Simulation summary

When one added water molecule (whole or as two hydroxyls) in amorphous Ga-Zn oxide (Ga:Zn = 1:5) is calculated with HISS (remark: a learned potential made the glass; not checked against measurements, and a related check on crystals missed), the standard deviation over sites beside voids of the energy as two hydroxyls less that as the whole molecule is 0.55 eV.